Calculated properties

Q: What does r²SCAN+rVV10 give for Ni_6 on TiN(111):NH, with NH in all sites of the next N layer (remark: an idealized termination; this method missed its lab check; reactions weren't searched for, so a lower one may exist)?
A: The energy of a surface-bond-breaking form relative to the ground-state intact form is -1.46 eV.

Q: What does r²SCAN+rVV10 give for Al2 cluster adsorbed on clean InP(110) (remark: this method missed its lab check; reactions weren't searched for, so a lower one may exist)?
A: The energy of a surface-bond-breaking form relative to the ground-state intact form is 0.00 eV.

Task: estimate the r²SCAN+rVV10 result for a supported Co_2 cluster on 1L HfS2 (1T polytype) (remark: this method missed its lab check; reactions weren't searched for, so a lower one may exist).
Answer: energy of a surface-bond-breaking form relative to the ground-state intact form -0.34 eV

Q: What does r²SCAN+rVV10 give for an adsorbed tungsten cluster of 4 atoms on single-layer MoS2 (remark: this method missed its lab check; reactions weren't searched for, so a lower one may exist)?
A: The energy of a surface-bond-breaking form relative to the ground-state intact form is -4.34 eV.

Q: What does PBEsol give for 2-atom Pt cluster on clean W2N(001) in the tetragonal β-Mo2N structure type (remark: the surface is metastable, as it has a lower form; the same calculation in r2SCAN+rVV10 missed its lab check; reactions weren't searched for, so a lower one may exist)?
A: The energy of a surface-bond-breaking form relative to the ground-state intact form is -1.39 eV.

Task: estimate the r²SCAN+rVV10 result for a 6-atom Ag cluster on Si(111), with one H on each top Si atom (remark: this method missed its lab check; reactions weren't searched for, so a lower one may exist).
Answer: energy of a surface-bond-breaking form relative to the ground-state intact form -0.62 eV

Q: What does r²SCAN+rVV10 give for a 3-atom Mo cluster on bare Si0.5Ge0.5(100), with buckled dimers (p(2×2)) (remark: this method missed its lab check; reactions weren't searched for, so a lower one may exist)?
A: The energy of a surface-bond-breaking form relative to the ground-state intact form is -0.34 eV.

Q: What does PBEsol give for Co_6 on θ-TaN(0001) terminated by 1 ML NH at the next N sites (remark: an idealized termination; the same calculation in r2SCAN+rVV10 missed its lab check; reactions weren't searched for, so a lower one may exist)?
A: The energy of a surface-bond-breaking form relative to the ground-state intact form is -0.98 eV.

Q: What does r²SCAN+rVV10 give for Rh_5 supported on α-cristobalite SiO2(101) with Si-CH3 groups at a coverage of 4.9 nm⁻² (remark: this method missed its lab check; reactions weren't searched for, so a lower one may exist)?
A: The energy of a surface-bond-breaking form relative to the ground-state intact form is -0.45 eV.

Task: estimate the r²SCAN+rVV10 result for W_3 cluster on the clean α-MoO3(010) surface (remark: this method missed its lab check; reactions weren't searched for, so a lower one may exist).
Answer: energy of a surface-bond-breaking form relative to the ground-state intact form -0.14 eV

Task: estimate the r²SCAN+rVV10 result for a supported Ru_5 cluster on 1L PtSe2 (1T polytype) (remark: this method missed its lab check; reactions weren't searched for, so a lower one may exist).
Answer: energy of a surface-bond-breaking form relative to the ground-state intact form -3.74 eV

Task: estimate the r²SCAN+rVV10 result for W_3 cluster on the clean m-HfO2(-111) surface (remark: this method missed its lab check; reactions weren't searched for, so a lower one may exist).
Answer: energy of a surface-bond-breaking form relative to the ground-state intact form -0.26 eV

Q: What does r²SCAN+rVV10 give for a supported Rh_5 cluster on 1L SnS2 (1T polytype) (remark: this method missed its lab check; reactions weren't searched for, so a lower one may exist)?
A: The energy of a surface-bond-breaking form relative to the ground-state intact form is -5.02 eV.

Task: estimate the r²SCAN+rVV10 result for a 3-atom W cluster on bare wurtzite ZnO(10-10) (remark: this method missed its lab check; reactions weren't searched for, so a lower one may exist).
Answer: energy of a surface-bond-breaking form relative to the ground-state intact form -3.26 eV

Q: What does r²SCAN+rVV10 give for a 5-atom Mo cluster on bare C54-TiSi2(001) (remark: the thin slab distorts; the surface is metastable, as it has a lower form; this method missed its lab check; reactions weren't searched for, so a lower one may exist)?
A: The energy of a surface-bond-breaking form relative to the ground-state intact form is -1.39 eV.

Q: What does r²SCAN+rVV10 give for an adsorbed iron cluster of 2 atoms on single-layer WSe2 (remark: this method missed its lab check; reactions weren't searched for, so a lower one may exist)?
A: The energy of a surface-bond-breaking form relative to the ground-state intact form is -2.44 eV.